DFT results

Np-237 Moessbauer spectrometry of monoclinic rubidium protactinium neptunium selenide (Rb₃PaNp₂Se₆) (C2/m) was studied in r²SCAN+rVV10, where its δ(Np) relative to NpAl₂ equals 24 mm/s.
Within r²SCAN+U, monoclinic lanthanum scandium vanadium oxide (La₂ScVO₆) (P2₁/c) is found to have an average electron effective mass of 2.10 m_e.
Within r²SCAN+rVV10, monoclinic cesium mercury bromide (CsHgBr₃) (C2/c) is found to have a conduction-band density-of-states effective mass of 0.48 m_e, an effective DOS Nc (T = 300 K) of 8.5e+18 cm⁻³, an energy separation to the next conduction band of 1.07 eV, a hole effective mass mh* of 2.0 m_e, a DOS effective mass m*_DOS (holes) of 2.3 m_e and a valence band effective density of states Nv at room temperature of 8.7e+19 cm⁻³.
triclinic LaNpO₄(OH)₂ (P1̄) was studied in r2SCAN, where its electric field gradient Vzz at H equals 3.97 ×10²¹ V/m², its asymmetry parameter η of the H EFG tensor equals 0.04, its magnitude of the H quadrupole coupling constant equals 0.274 MHz and its highest ν_NQR(H) equals 0.209 MHz.